First-principles data

Li4CuNI2 (Immm, #71); r2SCAN+rVV10; calculated band gap Eg 1.4 eV
MgCd3O4 (P-43m); DFT-LDA (remark: without LO-TO splitting); highest Γ-point phonon frequency 515 1/cm
La2FeZnO6 (R-3, #148); GGA-PBEsol (remark: without LO-TO splitting); highest Γ-point phonon frequency 682 1/cm
Bi2TlO4F (C2/m, #12); GGA-PBEsol (remark: without LO-TO splitting); highest Γ-point phonon frequency 465 1/cm
YScIn2N4 (P-42m, #111); GGA-PBEsol; longitudinal acoustic velocity (polycrystalline average) 5.732 km/s; polycrystalline transverse sound velocity 2.611 km/s; θD^el 349.9 K
KLuSe2 (P-3m1, #164), biaxially strained by +2% in the (10-10) plane; PET-MAD-S 1.6 (machine-learned potential); mean atomic volume 29 Å3/atom
Cu2CdSiO4 (C2/m); GGA-PBEsol (remark: doubtful); ⟨ε∞⟩ 5.790; static refractive index n(0) averaged over directions 2.406
Ca3PBrI2 (Pm); r²SCAN; hole effective mass (harmonic mean over directions) 1.374 mₑ
ordered Hf0.5Zr0.5PtSe2Te2 (C2/m, #12); HSE; N(E) within ~0.4 eV of EF 0.148 states/eV per atom
CaMnF6 (R-3); HISS; maximum site-projected spin moment 2.653 μB
ZrSe2Br2 (C2/m); MACE-MPA-0+D3(BJ) (machine-learned potential); compression modulus 25 GPa
RbK2CuSe2 (I4/mmm); GGA-PBEsol; median optical excitation energy 4.962 eV
In2AlBAs4 (Amm2, #38), external pressure of 3 GPa; r²SCAN; mean atomic volume 22 Å3/atom
CaS3 (Aea2, #41); PET-OMat-S+D3(BJ) (machine-learned potential); lowest zone-center optical phonon frequency (negative if imaginary) -26.75 1/cm
Ge4Sn (C2/m); GGA-PBEsol; N(E) within ~0.4 eV of EF 0.066 states/eV per atom
RbBiS2 (R3m); PET-OMat-S+D3(BJ) (machine-learned potential); E_f -0.9 eV/atom
Pt3Au6Zn2Hg (Cmm2, #35); GGA-PBEsol; mean atomic volume 16 Å3/atom
Cu2GaBSe4 (I-4, #82); PBEsol+D3(BJ); E_f -0.2 eV/atom
Pb2SbI (R-3m, #166); r²SCAN (remark: doubtful: the gap is so narrow that the bands may be crossed or inverted); calculated band gap Eg 0.1 eV
MgIn2HfO6 (R3, #146); r²SCAN; hole effective mass (harmonic mean over directions) 2.607 mₑ; Γ-point frequency of the computational cell's topmost phonon branch 669.4 1/cm
CsCl-type AlIr; GGA-PBEsol; N(E) within ~0.4 eV of EF 0.344 states/eV per atom; Voigt–Reuss–Hill shear modulus 113.0 GPa; E_VRH 294.2 GPa; elastic constant C11 360.6 GPa; elastic constant C12 191.9 GPa; elastic constant C44 137.4 GPa
V4As2CN (P-3m1, #164); HSE; calculated band gap Eg 0.0 eV
TmLa2O4I (P4/mmm, #123); SevenNet-l3i5 (machine-learned potential); E_f -3.2 eV/atom
MnSTe (F-43m, #216), keeping the ReSTe lattice; PET-OMat-S (machine-learned potential) (remark: without LO-TO splitting); highest Γ-point phonon frequency 385 1/cm